α-SiO2(0001) (quartz) with 9.7 geminal Si–OH groups per nm², surface O atom (bonded to Si, and to Zr of the adsorbate; accepting an H bond from O; 0.3 Å above the adsorbate-free surface's top heavy atom) beside reacted Zr(NMe2)4 (turned into C8H25N4Zr (with H from the slab, on O)), 0.70 nm⁻² coverage
functional: HSE06 ΔSCF on r2SCAN+rVV10 geometries
remark: its lab check passed, but had no case like this; other products may be lower
O 1s binding energy (referenced to the vacuum level of the adsorbate-free surface, calibrated to one measured line): 536.00 eV
oxygen 1s core-electron binding energy shift (ΔCEBE) from the same level in the substrate: -1.98 eV

(-111)-oriented monoclinic HfO2 after surface hydroxylation (2.3 × 10¹⁴ terminal and 2.3 × 10¹⁴ bridging OH groups/cm²), surface O atom (bonded to 3 Hf, and to Si of the adsorbate; 1.1 Å below the adsorbate-free surface's top heavy atom) beside the adsorbed product of the step O-H* + Si2Cl6 → O-Si(SiCl3)Cl2* + HCl (SiCl3 = trichlorosilyl), 0.76 nm⁻² coverage
functional: PBEsol ΔSCF on r2SCAN+rVV10 geometries
remark: its lab check passed, but had no case like this; the product may have lower forms
O 1s binding energy (referenced to the vacuum level of the adsorbate-free surface, calibrated to one measured line): 535.90 eV
oxygen 1s core-electron binding energy shift (ΔCEBE) from the same level in the substrate: 0.55 eV

OH-terminated amorphous Al2O3 (7.2 OH nm⁻²), surface O atom (bonded to 3 Al; 3.0 Å below the adsorbate-free surface's top heavy atom) beside reacted SiMe3Cl (split into C3H9Si (on O) and Cl (with no bond to the surface)), 0.90 nm⁻² coverage
functional: HSE06 ΔSCF on r2SCAN+rVV10 geometries
remark: its lab check passed, but had no case like this; one small patch, and a learned potential made the glass; the surface is metastable, as it has a lower form; other products may be lower
O 1s binding energy (referenced to the vacuum level of the adsorbate-free surface, calibrated to one measured line): 535.65 eV
oxygen 1s core-electron binding energy shift (ΔCEBE) from the same level in the substrate: -0.35 eV